Computed values

When InAl2As3 (space group C222, No. 21) (uniaxial strain ∥ [010]: +0.8%) is calculated with DFT-PBEsol, the longest Al bond length in the first coordination shell is 2.485 Å and the average transverse strain is -0.273 %. When Al3B5N4P4 (space group Cm, No. 8) (uniaxial strain ∥ [100]: -3%) is calculated with PBE+D3(BJ), the longest Al bond length in the first coordination shell is 2.389 Å and the average transverse strain is 0.524 %. We ran DFT-PBEsol on NiCu3Al4 (space group Pmmm, No. 47) and found that its longest Al bond length in the first coordination shell is 2.997 Å. When Ti6Co3Al7 (space group Pmm2, No. 25) (at 15 gigapascals) is calculated with DFT-PBE, the longest Al bond length in the first coordination shell is 2.831 Å and the volume change is -9.254 %.